DFT results

Q: What does r2SCAN+rVV10 give for Y2MnNi3Ga4 (P-4m2)?
A: The density of states within about 0.4 eV of the Fermi level is 0.627 states/eV per atom, the spin polarisation near the Fermi level is -1.63 % and the largest spin moment on one atom is 3.761 μB.

Q: What does OFR2 give for Ba substituting for Sr in Sr2Pt3AgSb4 (C222) (1 in 6) (remark: doubtful: it includes the strain energy of another functional's geometry)?
A: The substitution energy is -0.28 eV.

Q: What does r2SCAN+rVV10 give for a neutral H interstitial (H_i) in Ga2MnWO8 (Cmmm, orthorhombic) (supercell of 24 atoms)?
A: The net spin moment of the cell is 7 μB and the largest spin moment on one atom is 3.338 μB.

Q: What does DFT-HSE06 give for ordered Zn2S0.5Se0.5Po (I-42m, tetragonal)?
A: The computed band gap is 1.02 eV.

Task: estimate the PET-MAD-S 1.6 (machine-learned potential) result for a MgTl2SiSe4(100) slab (I-42m, tetragonal) (4.0 Å thick).
Answer: surface energy 0.25 J/m²

Q: What does vdW-DF give for As incorporated on the Te sublattice (As_Te) in magnesium telluride (R-3m, rhombohedral) (sublattice concentration 1/14) (remark: doubtful: it includes the strain energy of another functional's geometry)?
A: The substitution energy is 1.74 eV.

Task: estimate the DFT-r2SCAN result for MoCrC (P3m1).
Answer: lattice constant a 2.941 Å and lattice constant c 4.449 Å

Q: What does DFT-r2SCAN give for Pt9Ge5As (P2_1/m, monoclinic) (middle impurity pair)?
A: The shortest distance between the two As atoms is 4.172 Å.